Computed values

Cu2SnGeO6 in Pmm2 by HSE06+D3(BJ) (remark: not the ground state) → theoretical band gap 2.5 eV
AgCuMg2Cs2Se4 in C2/m, No. 12 by HLE16 → theoretical band gap 3.5 eV
AgPtTi in P4/nmm, No. 129 by PBEsol → theoretical band gap 0.0 eV
TiTa3V2N6 in R32 by HSE06 → theoretical band gap 0.0 eV
AgLa3Mg2 in P4/mmm, No. 123 by HSE06 → theoretical band gap 0.0 eV
Al2La2SeS3 in Cm, No. 8 by r²SCAN → theoretical band gap 0.5 eV
InGaNBi in Pmn21, No. 31, on the lattice of InGaNSb by r²SCAN → theoretical band gap 0.0 eV
AlAuV4C2 in P-6m2, No. 187 by HISS → theoretical band gap 0.0 eV
GaIn2As2Sb in Cm, No. 8 by PBEsol → theoretical band gap 0.0 eV
Ga2PBi in I-42d, No. 122 by HSE06 → theoretical band gap 0.4 eV
PbSnLi2Se3 in Cm, No. 8 by r²SCAN → theoretical band gap 0.6 eV
Cu2ZnCdV2O8 in C2/m by HSE06 → theoretical band gap 2.3 eV
In4P2AsSb in P3m1, No. 156 by r²SCANh+SOC → theoretical band gap 0.3 eV
Ag2PbS2 in P-3m1, No. 164 by r²SCAN → theoretical band gap 0.7 eV
MgYPdAu in F-43m by OFR2 → theoretical band gap 0.0 eV
Kr in Pm-3n, No. 223 by HSE06+D3 → theoretical band gap 8.4 eV; vs expt.: Kr (solid): band gap 11.6 eV (ionization to conduction band bottom)
Li7O2I3 in I4/mmm, on the lattice of Li7O2Br3 by DD-r²SCANH → theoretical band gap 6.3 eV
SnCoNa2O4 in P2/m, No. 10 by HISS → theoretical band gap 4.1 eV
FePdPt2 in P4/mmm, +1.5% uniaxial strain along [110] by HSE06 → theoretical band gap 0.0 eV
ordered In0.8Al0.2As in I-4, No. 82, on the lattice of In4AlP5 by GW (G0W0@HSE06) → theoretical band gap 1.6 eV
ZnMgKBO3Cl2 in R3, No. 146 by SCAN → theoretical band gap 4.7 eV
PbMg2SiP4 in I-4, No. 82, on the lattice of Mg2PbSiAs4 by HSE06 → theoretical band gap 1.5 eV
AuFe2C in C2/m, No. 12 by HSE12 → theoretical band gap 0.0 eV
Al4TeSeS2Br4 in P1 by DSH → theoretical band gap 5.1 eV